{"compound": "NaSr2(SO4)(SeO4)(OH)", "space_group": "P3_121", "method": "r2SCAN", "⟨γ⟩_Wulff [J/m2]": 0.37, "proportion of the equilibrium particle surface occupied by the dominant facet type [%]": 41, "flatness of the Wulff polyhedron": 1, "equilibrium crystal shape (ECS) elongation": 1.64, "sphericity of the Wulff shape": 0.89, "formation energy of a 5-nanometer particle [eV atom⁻¹]": -1.914}